DFT results

1. tungstenite (WS₂) (P6₃/mmc), atomically thin sheet, 2 monolayers: PET-OMAD-S+D3(BJ) (machine-learned potential) energy of cleavage 0.95 J/m2
2. KBaSb (F-43m), Si substituting for Sb, 1 in 8: PBEsol+SOC total spin moment ms of the cell 0.983 Bohr magnetons, maximum atom-resolved spin moment 0.163 Bohr magnetons, largest magnitude of the atomic orbital moment μL 0.032 Bohr magnetons
3. Ba₂SrCa (F4̄3m): DFT-PBEsol (remark: doubtful) Fermi-surface average of vF 2.055 10⁵ m/s
4. CoS₂Cl₂(001) surface (C2/m), 13.9 Å thick film: DFT (LDA) calculated band gap Eg 0.00 eV
5. SrMgGe₃(001) surface (Cmcm), 6.1 Å thick film: DFT-PBEsol surface energy σ 0.76 J/m2
6. PdAgF4, (100) film, about 11 Å thick ({110} on the underlying tetragonal axes), with Br for the outermost F: DFT-HSE06 calculated band gap Eg 0.00 eV
7. Bi₂In₃SbTe₉ (Cm), atomically thin sheet, number of layers: 1: r²SCAN+D3(BJ) formation energy from the elements -0.24 eV per atom
8. NiAu5Cu6 (Cmmm), (010) surface, 5.8 Å film: DFT-PBEsol (remark: doubtful) electron work function 4.96 eV
9. BaCoO₃(100) surface (Cmcm), 11.4 Å thick film: DFT-PBEsol (remark: doubtful) surface energy σ 0.54 J/m2
10. La3Pt9AlB2 (P-3m1), Sr substituting for La (6-fold site), 1 in 6: r²SCAN+SOC (remark: doubtful: it includes the strain energy of another functional's geometry) substitutional energy 0.84 eV
11. Mg₆Bi₂N(111) surface (Fm3̄m), 20.8 Å thick film: DFT-r2SCAN near-Fermi-level density of states (DOS, window half-width ≈ 0.2 eV) 0.184 states/eV per atom
12. BiSF(112̄0) surface (P6₃mc), 4.0 Å thick film: N12 calculated lowest direct bandgap 2.663 eV
13. RbSb(010) surface (P2₁/c), 10.7 Å thick film: DFT-PBEsol conduction band minimum below the vacuum level 2.87 eV
14. Hf₄SiC₂ (P2₁/m), B_{C} center, 1 of 8 replaced: DFT-HSE06 substitutional energy 0.94 eV
15. KGeF₂Cl (P2₁/m): SevenNet-0+D3(BJ) (machine-learned potential) VRH shear modulus G 6.95 GPa, Young's modulus (Voigt–Reuss–Hill average) 17.96 GPa, Voigt-Reuss-Hill Poisson ratio ν_VRH 0.292, vL (polycrystal) 2.884 km s⁻¹, polycrystalline shear wave velocity 1.564 km s⁻¹, θD from elastic constants 186.4 K
16. Cs₃Rb₂AuSb₂ (R3̄m): DFT-HSE06 B0 15 GPa
17. MgHgZn₂Te₄ (R3m), In_{Zn} center (site 2 of 2), 1 of 8 replaced: DFT-r2SCAN substitutional energy 1.03 eV
18. B₅P₂AsBi₂ (P1): HSE03 B0 128 GPa
19. Y3AgIn5 (P31m), neutral Y vacancy, 27-atom cell, from the pure elements: DFT-PBEsol defect formation enthalpy ΔHf 2.48 eV
20. Ga₂AlAs₃ (C222₁): DFT-r2SCAN cell length a 5.674 Å, lattice parameter b 16.99 Å, c-axis lattice parameter 5.676 Å
21. PdCu (R3̄m), V_{Pd}⁰ center, 32-atom simulation cell, Pd-rich chemical potentials: DFT-r2SCAN defect formation enthalpy ΔHf 1.58 eV
22. CoNi₂Al₂, (101̄1)-oriented film, roughly 9 angstroms thick, using the ordered phase's crystallographic axes, outermost aluminum atoms replaced by silicon: DFT-PBEsol mean NN distance 2.289 Å, thickness d from the bottommost to the topmost atom 7.485 Å, minimum distance d_min from a substitution site to any atom in the rest of the slab 2.234 Å
23. ZnHg₂Se₃ (P1): DFT (LDA) (remark: doubtful: it includes the strain energy of another functional's geometry) formation energy referenced to the P3221 phases of HgSe and ZnSe 7.608 meV/atom
24. In5Al (Fmmm), neutral In vacancy (10-fold site), 24-atom cell, In-rich: DFT-r2SCAN (remark: doubtful) defect formation enthalpy ΔHf 0.21 eV
25. In₄GaTe₃Se₂ (R3m): DFT-PBEsol cell length a 4.215 Å, c-axis lattice parameter 51.51 Å, crystallographic density Dx 6.725 g/cm^3, mean NN distance 2.940 Å, minimum distance between any two atoms 2.854 Å
26. beta-GaSe (P63/mmc), B substituting for Se, 1 in 16: rVV10 (remark: doubtful) total spin moment ms of the cell 0.494 Bohr magnetons, maximum atom-resolved spin moment 0.032 Bohr magnetons
27. Sr₂Au₃CuGa₄ (C222), Hg_{Ga} center (site 1 of 3), 1 of 12 replaced: DFT-r2SCAN cell length a 6.261 Å, lattice parameter b 6.342 Å, c-axis lattice parameter 10.58 Å, mean distance between the dopant and its 4 nearest neighbours 2.808 Å, relative change in volume per atom 1.084 %
28. FeCo₄Al₅ (P4/mmm): EAM (force field) (remark: without LO-TO splitting) highest phonon wavenumber at q = 0 (without LO–TO splitting) 303 cm^-1
29. SrLaAgSTe₂(010) surface (Cmcm), 14.4 Å thick film: DFT-r2SCAN surface energy σ 0.54 J/m2
30. fergusonite YNbO₄ (C2/c), Ni_{Nb} center, 1 of 4 replaced: r²SCAN+rVV10 total spin moment ms of the cell 1 Bohr magnetons, maximum atom-resolved spin moment 0.323 Bohr magnetons
31. HfZr₂S₄Se₂ (P3m1), vanadium replacing hafnium, 1 of 4 replaced: rVV10 substitutional energy 2.53 eV
32. In₄AlSb₅(100) surface (I4̄m2), 4.6 Å thick film: HISS calculated lowest direct bandgap 1.810 eV